Calculated properties

Ba2FeOsO6 in P-3m1 by r²SCAN → mass density 7.63 g/cm^3, signed distance to the hull of all other phases (positive above) -41 meV per atom, cohesive energy (E_coh) 5.59 eV/atom
Ti5SiAs2 in I4/mcm by GGA-PBEsol → mass density 5.79 g/cm^3, electronic density of states at the Fermi level N(EF) 0.87 per eV per atom
monoclinic Zr5S9Cl2 in #12 by r2SCAN+rVV10 → mass density 3.54 g/cm^3, cohesive energy (E_coh) 5.58 eV/atom
monoclinic VTcCl6 in #5 by r2SCAN+rVV10 → mass density 3.39 g/cm^3, signed distance to the hull of all other phases (positive above) -39 meV per atom, cohesive energy (E_coh) 3.81 eV/atom
monoclinic ThCI in #12 by r²SCAN → mass density 7.37 g/cm^3, signed distance to the hull of all other phases (positive above) -100 meV per atom, cohesive energy (E_coh) 5.97 eV/atom, electronic density of states at the Fermi level N(EF) 0.17 per eV per atom
cubic Ca3AsCl3 in #221 by r²SCAN → mass density 2.64 g/cm^3, signed distance to the hull of all other phases (positive above) -43 meV per atom, cohesive energy (E_coh) 4.17 eV/atom
cubic MgCo2Sn in #225 by r²SCAN → mass density 7.54 g/cm^3, signed distance to the hull of all other phases (positive above) 134 meV per atom, cohesive energy (E_coh) 3.57 eV/atom, electronic density of states at the Fermi level N(EF) 0.24 per eV per atom
rhombohedral CoTe6Br3 in #167 by GGA-PBE → mass density 5.11 g/cm^3, signed distance to the hull of all other phases (positive above) -25 meV per atom, cohesive energy (E_coh) 2.60 eV/atom
Li4Ag2In in C2/m by r2SCAN+rVV10 → mass density 5.18 g/cm^3, cohesive energy (E_coh) 2.40 eV/atom, electronic density of states at the Fermi level N(EF) 0.336 per eV per atom
cubic Cs2CeInCl6 in #225 by r²SCAN → mass density 3.18 g/cm^3, signed distance to the hull of all other phases (positive above) 52 meV per atom, cohesive energy (E_coh) 3.73 eV/atom
Cu2HgS2 in C2, no spin by r²SCAN → mass density 6.60 g/cm^3, cohesive energy (E_coh) 3.03 eV/atom
orthorhombic MoCoB2 in #62 by r²SCAN → mass density 8.11 g/cm^3, signed distance to the hull of all other phases (positive above) 52 meV per atom, cohesive energy (E_coh) 6.04 eV/atom, electronic density of states at the Fermi level N(EF) 0.47 per eV per atom
rhombohedral Rb3In2CrO6 in #166 by r²SCAN → mass density 6.00 g/cm^3, signed distance to the hull of all other phases (positive above) 58 meV per atom, cohesive energy (E_coh) 4.10 eV/atom
monoclinic BaSiSe3 in #12 by r2SCAN+rVV10 → mass density 4.44 g/cm^3, signed distance to the hull of all other phases (positive above) 29 meV per atom, cohesive energy (E_coh) 4.35 eV/atom
monoclinic potassium chlorate by GGA-PBE → mass density 2.15 g/cm^3, signed distance to the hull of all other phases (positive above) 65 meV per atom, cohesive energy (E_coh) 3.07 eV/atom; vs experimental value: density 2.32 g/cm³ (monoclinic)
hexagonal LuNiP in #187 by r²SCAN → mass density 9.18 g/cm^3, signed distance to the hull of all other phases (positive above) -73 meV per atom, cohesive energy (E_coh) 5.42 eV/atom, electronic density of states at the Fermi level N(EF) 0.41 per eV per atom